According to r2SCAN+rVV10, the reaction Br(g) → Br(surface) on Br-covered Pt(111) at a coverage of 1.2 Br atoms/nm², starting from the clean surface (cell area 0.80 nm²) (remark: this method missed its lab check; r2SCAN+rVV10's magnetism here may be an artefact) has a mean reaction energy (from zero up to this coverage) of -2.94 eV.

According to rev-vdW-DF2//r2SCAN+rVV10, the reaction O(surface) + 1/2 S2(g) → S(surface) + 1/2 O2(g) on initially bare anatase TiO2(101), after replacing 0.9 O per nm² by S (1.16 nm² cell) (remark: not checked against measurements) has a mean reaction energy (from zero up to this coverage) of 1.89 eV.